| formula | symmetry | case | theory | remark | result |
|---|---|---|---|---|---|
| (110)-oriented Zr<sub>6</sub>C<sub>3</sub>N<sub>2</sub> surface | C2/m, #12 | 4.7 Å thin film | DFT-LDA | - | density of electronic states g(E) within roughly 0.2 eV on either side of the Fermi level 0.626 states/eV per atom |
| (010)-oriented Zr<sub>2</sub>Ta<sub>2</sub>MoC<sub>5</sub> surface | Imm2, #44 | 4.5 Å thin film | HSE06 hybrid DFT | doubtful | density of electronic states g(E) within roughly 0.2 eV on either side of the Fermi level 0.206 states/eV per atom |
| (110)-oriented Ni<sub>2</sub>AgAl<sub>3</sub> surface | P4/mmm, #123 | 10.2 Å thin film | DFT (PBEsol) | doubtful | density of electronic states g(E) within roughly 0.2 eV on either side of the Fermi level 0.404 states/eV per atom |
| (110)-oriented ZrRuRhGa surface | F-43m, #216 | 6.6 Å thin film | r2SCAN meta-GGA | - | density of electronic states g(E) within roughly 0.2 eV on either side of the Fermi level 0.614 states/eV per atom |
| (110)-oriented TaPt<sub>2</sub> surface | I4/mmm, #139 | 11.9 Å thin film | AM05 | - | density of electronic states g(E) within roughly 0.2 eV on either side of the Fermi level 0.502 states/eV per atom |
| (110)-oriented CsCl-type LaTl surface | Pm-3m, #221 | 11.1 Å thin film | DFT (PBEsol) | - | density of electronic states g(E) within roughly 0.2 eV on either side of the Fermi level 0.949 states/eV per atom |
| YMnGe | - | (001) film, ~14 Å thick, indexed on the ordered crystal's axes, outermost Y replaced by La | DFT (PBEsol) | - | density of electronic states g(E) within roughly 0.2 eV on either side of the Fermi level 0.643 states/eV per atom; spin polarisation in the vicinity of the Fermi level -54.95 %; largest local magnetic moment (spin contribution) 2.127 μ_B |
| (11-20)-oriented Mg<sub>4</sub>PtSi<sub>2</sub> surface | R-3m, #166 | 8.8 Å thin film | r2SCAN+SOC | - | density of electronic states g(E) within roughly 0.2 eV on either side of the Fermi level 0.425 states/eV per atom |
| PtNi2 | C2/m | (100) surface, 11.6 Å film | HSE06 hybrid DFT | doubtful: the cells may be in different spin or electronic states, so their differences needn't come from the stated change | density of electronic states g(E) within roughly 0.2 eV on either side of the Fermi level 0.232 states/eV per atom; spin polarisation in the vicinity of the Fermi level -5.91 %; largest local magnetic moment (spin contribution) 1.252 μ_B |
| Ca<sub>2</sub>Pd<sub>4</sub>InSn | - | (10-10) film, ca. 8 Å thick, outermost calcium exchanged for strontium | HSE06 hybrid DFT | doubtful | density of electronic states g(E) within roughly 0.2 eV on either side of the Fermi level 0.404 states/eV per atom |
| Rh2Sn3 | P63/mmc | (11-20) surface, 4.2 Å film | HSE12s | - | density of electronic states g(E) within roughly 0.2 eV on either side of the Fermi level 0.707 states/eV per atom |
| (110)-oriented MoMn<sub>2</sub>Al surface | P4/mmm, #123 | 6.2 Å thin film | DFT (PBEsol) | doubtful | density of electronic states g(E) within roughly 0.2 eV on either side of the Fermi level 0.860 states/eV per atom; spin polarisation in the vicinity of the Fermi level -49.71 %; largest local magnetic moment (spin contribution) 1.954 μ_B |